At the r²SCAN+U level, FeInGaF6 (C2) shows a nearest-neighbour Ga–F distance of 1.89 Å, a nearest-neighbour Fe–F distance of 2.07 Å and a nearest-neighbour In–F distance of 2.74 Å.
At the r²SCAN+rVV10 level, ReOF4 (rhenium oxide tetrafluoride) (C2/c, No. 15) shows a nearest-neighbour Re–O distance of 1.64 Å and a nearest-neighbour Re–F distance of 1.85 Å.
At the r²SCAN+rVV10 level, USc2Ag2Se6 (C2/m, No. 12) shows a nearest-neighbour Ag–Se distance of 2.66 Å, a nearest-neighbour Sc–Se distance of 2.71 Å and a nearest-neighbour U–Se distance of 2.85 Å.
At the DFT-r2SCAN level, RhNi3La2 (R-3m, No. 166) shows a first-neighbor distance r(Ni–Ni) of 2.57 Å, a nearest-neighbour Ni–Rh distance of 2.66 Å and a nearest-neighbour La–Rh distance of 3.02 Å.
According to DFT-r2SCAN, AlZn3Ca4 (R-3m, No. 166) has a nearest-neighbour Ca–Zn distance of 3.15 Å and a nearest-neighbour Ca–Al distance of 3.19 Å.
According to DFT-r2SCAN, LaRhSi3 (I4mm) has a nearest-neighbour Rh–Si distance of 2.38 Å and a nearest-neighbour La–Si distance of 3.14 Å.
At the DFT-r2SCAN level, FeMn2MgC (P4/mmm, No. 123) shows a nearest-neighbour Fe–C distance of 1.93 Å, a nearest-neighbour Mn–C distance of 2.03 Å and a nearest-neighbour Mg–Mn distance of 2.80 Å.
At the DFT-r2SCAN level, Au2IrBa6 (Pnnm, No. 58) shows a nearest-neighbour Ba–Ir distance of 3.05 Å and a nearest-neighbour Ba–Au distance of 3.29 Å.
According to DFT-r2SCAN, Mg5Ca3 (Cmmm, No. 65) has a first-neighbor distance r(Mg–Mg) of 3.27 Å and a nearest-neighbour Ca–Mg distance of 3.29 Å.
According to DFT-r2SCAN, LuB4 (lutetium tetraboride) (P4/mbm, No. 127) has a first-neighbor distance r(B–B) of 1.60 Å and a nearest-neighbour Lu–B distance of 2.70 Å.
According to r²SCAN+rVV10, PaNaRb2Se4 (P2/m, No. 10) has a nearest-neighbour Pa–Se distance of 2.69 Å, a nearest-neighbour Na–Se distance of 2.98 Å and a nearest-neighbour Rb–Se distance of 3.32 Å.
At the DFT-r2SCAN level, TiPdZn (P63/mmc) shows a nearest-neighbour Pd–Zn distance of 2.55 Å and a first-neighbor distance r(Ti–Ti) of 2.62 Å.
At the DFT-r2SCAN level, Rh2Sr3 (Cmmm, No. 65) shows a first-neighbor distance r(Rh–Rh) of 2.45 Å and a nearest-neighbour Sr–Rh distance of 3.03 Å.
According to r²SCAN+U, TlPu(AsO4)2 (C2/m) has a nearest-neighbour As–O distance of 1.63 Å, a nearest-neighbour Pu–O distance of 2.10 Å and a nearest-neighbour Tl–O distance of 2.86 Å.
According to DFT-r2SCAN, WYGe3 (P6_3/mmc, No. 194) has a first-neighbor distance r(Ge–Ge) of 2.49 Å, a nearest-neighbour W–Ge distance of 2.58 Å and a nearest-neighbour Y–Ge distance of 3.14 Å.
According to DFT-r2SCAN, Au9Ag2Cu (P4/mmm, No. 123) has a first-neighbor distance r(Au–Au) of 2.82 Å, a nearest-neighbour Cu–Au distance of 2.82 Å and a nearest-neighbour Ag–Au distance of 2.89 Å.
According to DFT-r2SCAN, IrCo3 (P6_3/mmc, No. 194) has a first-neighbor distance r(Co–Co) of 2.51 Å and a nearest-neighbour Co–Ir distance of 2.56 Å.
According to DFT-r2SCAN, GaNiSi (F-43m, No. 216) has a nearest-neighbour Ni–Ga distance of 2.38 Å and a nearest-neighbour Ni–Si distance of 2.38 Å.
According to DFT-r2SCAN, Cu5PdGe2 (Pbam, No. 55) has a first-neighbor distance r(Cu–Cu) of 2.55 Å, a nearest-neighbour Cu–Ge distance of 2.58 Å and a nearest-neighbour Pd–Ge distance of 2.61 Å.
According to DFT-r2SCAN, Pd4Sc2CaGe4 (Immm, No. 71) has a first-neighbor distance r(Ge–Ge) of 2.51 Å, a nearest-neighbour Pd–Ge distance of 2.52 Å, a nearest-neighbour Sc–Ge distance of 2.87 Å and a nearest-neighbour Ca–Ge distance of 3.04 Å.
According to r²SCAN+rVV10, SrAu2SiTe4 (I222) has a nearest-neighbour Si–Te distance of 2.54 Å, a nearest-neighbour Au–Te distance of 2.62 Å and a nearest-neighbour Sr–Te distance of 3.42 Å.
According to DFT-r2SCAN, LiAl(SO4)2 (lithium aluminium sulfate) (C2/m, No. 12) has a nearest-neighbour S–O distance of 1.43 Å, a nearest-neighbour Al–O distance of 1.84 Å and a nearest-neighbour Li–O distance of 1.95 Å.
At the DFT-r2SCAN level, ZrPt6Zn5 (Cmmm) shows a nearest-neighbour Pt–Zn distance of 2.64 Å and a nearest-neighbour Zr–Pt distance of 2.76 Å.
According to DFT-r2SCAN, AlRu2Ca2 (Immm, No. 71) has a first-neighbor distance r(Ru–Ru) of 2.39 Å, a nearest-neighbour Ru–Al distance of 2.55 Å and a nearest-neighbour Ca–Ru distance of 3.10 Å.
At the DFT-r2SCAN level, Sc6GeSi2Se3 (C2/m, No. 12) shows a nearest-neighbour Sc–Si distance of 2.69 Å, a nearest-neighbour Sc–Ge distance of 2.70 Å and a nearest-neighbour Sc–Se distance of 2.79 Å.
At the DFT-r2SCAN level, CuNiMgY (F-43m, No. 216) shows a nearest-neighbour Mg–Ni distance of 2.83 Å and a nearest-neighbour Y–Cu distance of 2.83 Å.
According to r²SCAN+U, NiPtB2O6 (R-3, No. 148) has a nearest-neighbour B–O distance of 1.37 Å, a nearest-neighbour Pt–O distance of 2.02 Å and a nearest-neighbour Ni–O distance of 2.07 Å.
At the r²SCAN+rVV10 level, YLaPTe (R3m, No. 160) shows a nearest-neighbour Y–P distance of 2.84 Å, a nearest-neighbour La–P distance of 2.92 Å and a nearest-neighbour Y–Te distance of 3.18 Å.
According to r²SCAN+rVV10, LiBaUSe3 (P21/m) has a nearest-neighbour Li–Se distance of 2.53 Å, a nearest-neighbour U–Se distance of 2.92 Å and a nearest-neighbour Ba–Se distance of 3.30 Å.
According to r²SCAN+rVV10, Ga2MgTeSe6 (C2/c, No. 15) has a nearest-neighbour Ga–Se distance of 2.37 Å, a nearest-neighbour Mg–Se distance of 2.62 Å and a nearest-neighbour Te–Se distance of 2.63 Å.
According to r²SCAN+rVV10, C6H10N2O2 (P-1) has a nearest-neighbour H–N distance of 1.02 Å, a nearest-neighbour C–H distance of 1.09 Å, a nearest-neighbour C–O distance of 1.24 Å and a nearest-neighbour C–N distance of 1.33 Å.
At the DFT-r2SCAN level, Cu2YGdO4 (P-3m1, No. 164) shows a nearest-neighbour Cu–O distance of 1.80 Å, a nearest-neighbour Y–O distance of 2.29 Å and a nearest-neighbour Gd–O distance of 2.31 Å.